PBEsol+D3(BJ) run on (001) rock-salt CdSe surface, t_film = 8.6 Å (remark: doubtful) finished: average DOS within approximately ±0.2 eV of the Fermi level = 0.206 states/eV per atom
optB88-vdW run on Hf₃Ti₃Mo₂N₄ (C2) (remark: doubtful: it includes the strain energy of another functional's geometry) finished: ΔEf = -1.24 eV/atom
PBEsol run on rock-salt LiBr (Fm-3m), Te substituting for Br, 1 in 16 finished: net magnetic moment of the simulation cell (spin only) = 1 μB, highest spin moment of any atom = 0.364 μB
r2SCAN run on (11-20) InAl₂AsSb₂ surface (P3m1), t_film = 8.7 Å finished: conduction band minimum below the vacuum level = 3.98 eV
LDA run on InGa₃Se₃S (P3m1), P_Se (site 1 of 3), substitution level 1/12 (remark: doubtful: it includes the strain energy of another functional's geometry) finished: substitutional energy = 1.33 eV
PET-OMAD-S+D3(BJ) (machine-learned potential) run on antiperovskite Ca₃NSb finished: highest Γ-point phonon frequency of the simulation cell = 467.2 1/cm
PBE+D3(BJ) run on ZnAl₂P₂I₂ (Fmm2), atomically thin sheet, 2 monolayers (remark: doubtful) finished: valence band maximum below the vacuum level = 4.87 eV
GLLB-SC run on MgZnSe2 (P3m1), (11-20) surface, 8.2 Å film finished: calculated smallest direct gap = 4.316 eV